DFT results

3C-SiC, substitutional boron on the carbon site (B_C), 3C polytype, charge 0, spin 1/2, about C1 symmetry, nucleus: C with 4 Si at 1.88 to 1.91 Å, 3.04 Å from the atom with the most spin; r2SCAN on HSE06 geometries (remark: in a test radical the isotropic part was over 25% off the all-electron value); isotropic ¹³C hyperfine coupling a: 14.1 MHz; axial ¹³C hyperfine coupling b (A∥ = a + 2b): 6.10 MHz
the reaction CHCHCHCHCC* → CCHCHCHCC* + H* on Si-terminated tetragonal WSi2(112); optB88-vdW//rev-vdW-DF2 (remark: the same calculation in rev-vdW-DF2 missed its lab check; the surface itself rearranges); activation barrier from the adsorbed reactant: 1.39 eV
amorphous Al2O3 between Pt(111) electrodes, model's 23 Al atoms bonded to four O in the amorphous Al2O3 in a stack; PBEsol on r2SCAN geometries (remark: atoms' shifts narrowly missed their lab check; one small model of the interface; the shift's zero is unsure by a few tenths of an eV; the frozen core made Al's shifts 12% off in test molecules); mean initial-state Al 2p binding-energy shift (relative to the mean line 3 to 5.5 Å from the metal in the amorphous Al2O3): 0.09 eV; lowest initial-state Al 2p binding-energy shift (relative to the mean line 3 to 5.5 Å from the metal in the amorphous Al2O3): -0.80 eV; highest initial-state Al 2p binding-energy shift (relative to the mean line 3 to 5.5 Å from the metal in the amorphous Al2O3): 0.89 eV
non-crystalline In–Ga–Zn oxide with [In]:[Ga]:[Zn] = 2:1:2, In atom (bonded to 6 O; to 5 O without the defect; 2.66 Å from the defect) at interstitial H (charge +1; as a hydroxyl; nearest metals In at 2.6 Å, Zn at 2.7 Å, In at 2.7 Å, In at 2.7 Å and In at 2.8 Å); r²SCAN (remark: not checked against measurements; a learned potential made the glass; without the cell's charged background, about 0.2 eV higher per unit of positive charge; with the core hole its sign may differ); initial-state In 1s binding-energy shift (relative to its element's mean in the defect-free film): 0.09 eV; initial-state In 1s binding-energy shift (relative to the same atom without the defect): 0.26 eV
MoCl₅ on Si₀.₅Ge₀.₅(100)-(2×1):H, one H on every dimer atom, molecularly adsorbed at 0.82 per nm²; r2SCAN+rVV10 (remark: one random arrangement of the alloy; a bond of the surface opens); deformation energy of the surface: 1.71 eV; deformation energy of the adsorbate: 0.87 eV; interaction energy of the deformed adsorbate and surface: -3.42 eV; nonlocal dispersion term of the adsorption energy: -0.52 eV; zero-point energy change on adsorption: 0.02 eV; highest harmonic wavenumber of the adsorbate: 422 cm-1
isolated neutral Cl–Ba diatomic system, lowest electronic state found, classical scattering, repulsive part of the potential, vs. center-of-mass energy; scalar-relativistic r2SCAN (remark: not checked against measurements); momentum-transfer cross section (at 100 eV): 4.90 Å²; momentum-transfer cross section (at 300 eV): 2.89 Å²; momentum-transfer cross section (at 1000 eV): 1.41 Å²; momentum-transfer cross section (at 3000 eV): 0.680 Å²
Ta2N [P-3m1], randomly placed W atoms on Ta sites, 12.1 per 100 lattice sites, or 18% of the Ta sites, atoms at rest, averaged over directions; LDA + Kubo-Greenwood on PBEsol geometries (remark: not checked against measurements; a cell changed shape, which a film might not allow); residual resistivity: 29.3 μΩ cm; residual resistivity per defect concentration: 2.4 μΩ cm per % of sites
gas-phase dissociative ionization e⁻ + CH2=CHCN → C2H3 + CN⁺ + 2 e⁻, parent molecule: acrylonitrile; ωB97M-V//ωB97X-D3(BJ); thermochemical threshold energy at 0 K: 19.75 eV
gaseous BMe2(iBu); PBE0-D3(BJ); dipole moment: 0.19 D; HOMO energy: -8.05 eV; calculated HOMO-LUMO gap: 7.80 eV; zero-point energy: 521.0 kJ/mol; standard entropy at 298 K: 409 J/(mol K); harmonic wavenumber of the strongest infrared band: 1331 cm-1
the gas-phase dissociation Zn(OiPr)2 → Zn(OiPr) + OiPr; B2GP-PLYP-D3(BJ)//ωB97X-D3(BJ) (remark: not checked against measurements); bond dissociation energy at 0 K: 3.70 eV
Bi/Ta co-substituted anatase TiO₂ with 1 Bi and 1 Ta on the Ti sublattice per 8 f.u., most favorable arrangement found, P1 symmetry, no external stress, a ≤ b in the ideal anatase frame; LDA (remark: not checked against measurements); lattice constant a: 3.752 Å; lattice constant b: 3.790 Å; lattice constant c: 10.262 Å; volume per formula unit: 36.48 Å³; largest deviation of a cell angle from 90°: 0.5 degrees
diamond cubic Si [Fd3̄m], vacancy–chlorine defect pair (V_Si–Clᵢ), overall spin moment 1 μB when the defect charge is +2, 0 μB when it is +1; HSE06 (remark: may be a broken-symmetry spin state; such values missed their lab check); relaxation energy (charge +2, from the geometry of charge +1): 0.09 eV; Huang Rhys factor (charge +2, from the geometry of charge +1): 5.1; effective phonon energy (charge +2, along the +2/+1 configuration coordinate): 18 meV; relaxation energy (charge +1, from the geometry of charge +2): 0.07 eV; Huang Rhys factor (charge +1, from the geometry of charge +2): 4.2; effective phonon energy (charge +1, along the +2/+1 configuration coordinate): 17 meV
gas-phase reaction CH3CH2OH + Si(O)(OSiH3)2 → Si(OH)(OSiH3)2(OCH2CH3), second reactant: a molecular model of a silanone, which is an Si=O; surface modeled: silica; ωB97X-D3(BJ); H-O distance (broken bond, in the product): 2.74 Å; H-O Mayer bond order (broken bond, in the product): 0.00; H-O distance (new bond in the product): 0.96 Å; H-O Mayer bond order (new bond in the product): 0.93; Si-O distance (new bond in the product): 1.63 Å; Si-O Mayer bond order (new bond in the product): 1.24
bare α-Al2O3(0001), ordered monolayer of the carboxylic acid C5H10O2 (R-COOH → RCOO* + H*, R = butyl, H* on a surface anion), 2.56 molecules per nm², 1 per cell; rev-vdW-DF2 (remark: this kind of calculation missed its lab check; such changes were mostly too negative); change in work function on coating (the step in the vacuum level, with no band bending): -0.99 eV
gas-phase protolysis Rh(Me-amd)(CO)2 + CH3OH → Rh(CH3O)(CO)2 + HMe-amd, HMe-amd: N,N'-dimethylacetamidine, Me-amd: N,N'-dimethylacetamidinate; ωB97X-D3(BJ); activation entropy at 298 K and 1 bar (from separated reactants, singlet path): -179.0 J/(mol K); zero-point contribution to the activation enthalpy (from separated reactants, singlet path): 5.1 kJ/mol
clean copper (111) surface, ordered monolayer of C6H6O (R-OH → RO* + ½ H2, R = phenyl); rev-vdW-DF2 (remark: this kind of calculation missed its lab check); packing density with the lowest energy per molecule (out of 3.64, 4.55 and 5.21): 4.55 molecules/nm²
an O vacancy near the interface of HfO2/SiO2 on Si(001) (model 2), 0.8 Å into the amorphous SiO2 from interface 1, the upper (001) face of Si against SiO2, total charge 0, reaction: Si-Si + H2O → Si-OH + H-Si; HISS (remark: one path at one site in one model; not checked against measurements); energy of the initial state relative to the neutral site alone and H2O in the gas: 0.01 eV; energy of the transition state relative to the neutral site alone and H2O in the gas: 1.04 eV; energy of the final state relative to the neutral site alone and H2O in the gas: -1.93 eV
C₃H₄O₃²⁻ in water, singlet; ligand, in any protonation state: L-lactate; B3LYP-D4/C-PCM with no outer waters; zero-point energy: 180.1 kJ/mol
bond scission in a free W(CO)₃(NH₃) molecule to form W(CO)₂(NH₃) and CO; B2GP-PLYP-D3(BJ)//ωB97X-D3(BJ) (remark: not checked against measurements); bond dissociation energy at 0 K: 3.16 eV
amorphous SiO2 with 4.1 OH per nm², Mo(CO)6 adsorbed on a full inhibitor layer of HCOOH (bound by HCOOH + OH* → CHO2* + H2O; 4.1 per nm²), less one molecule per cell,, 1.45 nm² cell; transition-state theory on r2SCAN+rVV10 (remark: not checked against measurements; one patch of a glass that a learned potential made; the slab has a lower form; with estimated vibrations); Arrhenius activation energy of molecular desorption (250 °C): 0.77 eV; log10 of the prefactor of molecular desorption in s⁻¹ (250 °C): 16.4; log10 of the rate constant of molecular desorption in s⁻¹ (150 °C): 7.2; log10 of the rate constant of molecular desorption in s⁻¹ (250 °C): 9.0; log10 of the rate constant of molecular desorption in s⁻¹ (350 °C): 10.2
InGaZnO₄ in the amorphous phase, Zn atom (bonded to 4 O; 2.95 Å from the defect) at interstitial H (charge -1; as H on metal; nearest metals Zn at 1.7 Å, Ga at 1.8 Å, Zn at 2.7 Å, Ga at 2.9 Å and Zn at 3.0 Å); r²SCAN (remark: not checked against measurements; a learned potential made the glass; usually not the lowest form at this charge; without the cell's charged background, about 0.2 eV higher per unit of positive charge; with the core hole its sign may differ); initial-state Zn 1s binding-energy shift (relative to its element's mean in the defect-free film): -0.05 eV; initial-state Zn 1s binding-energy shift (relative to the same atom without the defect): -0.10 eV
dissociation of adsorbed HCOOH into adsorbed HCOO and H on Ru(0001) with 1.3 preadsorbed ethylbenzene molecules per nm², 1.59 nm² cell, PhEt: ethylbenzene; r2SCAN+rVV10//rev-vdW-DF2 (remark: the same calculation in rev-vdW-DF2 missed its lab check on clean surfaces' barriers); activation barrier from the adsorbed reactant: 0.21 eV; reverse activation barrier from the separately adsorbed products: 1.61 eV
monoclinic HfO₂ [P2₁/c], oxygen vacancy (V_O), charge +1, spin 1/2, on the O site with 3 Hf at a mean 2.08 Å, about C1 symmetry, nucleus: Hf with 7 O at 2.04 to 2.24 Å, 6.25 Å from the atom with the most spin; r2SCAN on HSE06 geometries (remark: hardly checked against measurements for such a metal; the orbital term is left out, and may be large; the isotropic part lacks core polarization); isotropic ¹⁷⁷Hf hyperfine coupling a: 11.1 MHz; axial ¹⁷⁷Hf hyperfine coupling b (A∥ = a + 2b): 0.49 MHz
AlAs [F4̄3m], under [100] uniaxial tensile stress; RPBE; true tensile stress (at 15% tensile strain): 12.5 GPa; true tensile stress (at 17.5% tensile strain): 14.5 GPa; true tensile stress (at 20% tensile strain): 16.3 GPa; true tensile stress (at 22.5% tensile strain): 18.0 GPa; true tensile stress (at 25% tensile strain): 19.3 GPa; true tensile stress (at 27.5% tensile strain): 20.3 GPa
bare Al(111) surface, surface Al atom (bonded to 6 Al, and to C of the adsorbate; 0.6 Å above the adsorbate-free surface's top heavy atom) beside reacted ZnEt2 (split into C2H5Zn (on Al) and C2H5 (on Al)), adsorbed at a surface density of 0.91 × 10¹⁴ per cm²; RPBE ΔSCF on r2SCAN+rVV10 geometries (remark: its lab check passed, but had no case like this; other products may be lower); core-level Al 2p3/2 binding energy (from the Fermi level, calibrated to one measured line): 72.56 eV; core-level Al 2p3/2 binding-energy shift (relative to the substrate's own line): -0.08 eV
cleavage of the In–P bond by H₃PO₄ in water for the InCl₂(H₂O)-PH₂ cluster model of InP, pathway with the entering group first bound to the metal, at 1 M etchant with 3 more explicit waters; r2SCAN-D4/SMD//B3LYP-D4 (remark: this method missed its lab check; the metal has fewer neighbors than in many solids, so may react far more easily than its film; the metal may hold too few waters; ωB97M-V's barriers on metals are below measured ones); Gibbs energy barrier at 25 °C (largest rise from the reactants or any minimum reached first): 48.0 kJ/mol; log10 of the Eyring rate per bond in s⁻¹ (25 °C, 1 mol/L of etchant): 4.4
CH₃CHO_ads → CH₃CO_ads + H_ads on aluminum-terminated RuAl(100); harmonic transition-state theory on optB88-vdW//rev-vdW-DF2 (remark: the same calculation in rev-vdW-DF2 missed its lab check on barriers); log10 of the forward rate constant in s⁻¹ (200 °C): 6.6; log10 of the forward rate constant in s⁻¹ (300 °C): 7.7; log10 of the forward rate constant in s⁻¹ (400 °C): 8.5; log10 of the backward rate constant in s⁻¹ (300 °C, per site at unit coverages): 9.2; log10 of the reaction probability per collision from the gas (300 °C): 0.0
a-SiCN:H (39 at.% H, Si₃₆N₂₂C₂₈H₅₄), one Ar atom, in the limiting constriction of one cell, whose centre lies 2.05 Å from the nearest atom of the undistorted network, shortest contact 2.21 Å for Ar···H; r2SCAN+rVV10 (remark: the glass is a bond-switching model); length of the hop over the barrier: 5.4 Å; largest net move of an atom of the glass in the hop over the barrier: 0.7 Å; barrier of that single hop from its shallower side (at coarser settings): 0.67 eV; barrier of that single hop from its deeper side (at coarser settings): 0.75 eV
gas-phase reaction of Ru(C₆H₆) with NH₃ giving the oxidative-addition product RuH(C₆H₆)(NH₂); CCSD(T)//ωB97X-D3(BJ) (ωB97X-V for some structures) (remark: the same calculation in ωB97M-V missed its lab check on transition metals' reaction enthalpies); reaction enthalpy at 298 K: -183.1 kJ/mol
SiH3N(CH3)2 adsorbed on Si-terminated Mo3Si(110); detailed balance with unit sticking on RPBE//rev-vdW-DF2 (remark: the same calculation in rev-vdW-DF2 missed its lab check on binding energies); log10 of the desorption rate constant in s⁻¹ (200 °C): 7.9; log10 of the desorption rate constant in s⁻¹ (300 °C): 9.9; log10 of the desorption rate constant in s⁻¹ (400 °C): 11.2
gas-phase abstraction pathway from TiI₄ + SiCl₃ to TiI₃ + SiCl₃I; r2SCAN-D4//ωB97X-D3(BJ) (remark: the same calculation in ωB97M-V missed its lab check on transition metals' reaction enthalpies); reaction enthalpy at 298 K: -34.8 kJ/mol
AlHCl/Rh(111); rev-vdW-DF2 (remark: a bond is so stretched that an adsorbate may be little more than its pieces; some starts fell apart, so it may be short-lived); shortest bond from adsorbate Al to surface Rh: 2.43 Å; shortest bond from adsorbate H to surface Rh: 1.61 Å; Al-Cl bond length within the adsorbate: 2.10 Å